First-principles data

According to r2SCAN+rVV10, a Cr-on-Mo substitution in ordered VW₀.₅Mo₀.₅Te₄ in P3m1, trigonal (1/4 substitution) (remark: doubtful) has a total magnetic moment per cell of 8.009 Bohr magnetons and a largest local spin magnetic moment μ_spin of 2.484 Bohr magnetons.
At the DFT (r2SCAN) level, In substituting for Ge in Sr3Ga3Ge2TaO14 in P321 (1 in 4) shows a total magnetic moment per cell of 1 Bohr magnetons and a largest local spin magnetic moment μ_spin of 0.340 Bohr magnetons.
According to DFT (r2SCAN), a neutral Bi vacancy defect in Cs₂BiCl₅ in I4mm, tetragonal (32-atom simulation cell) has a total magnetic moment per cell of 0.999 Bohr magnetons and a largest local spin magnetic moment μ_spin of 0.275 Bohr magnetons.
At the mBEEF level, an Al-on-Ti substitution in TiSnS₄ in P-3m1, trigonal (dopant: Al, 12.5%) (remark: doubtful) shows a total magnetic moment per cell of 0.970 Bohr magnetons.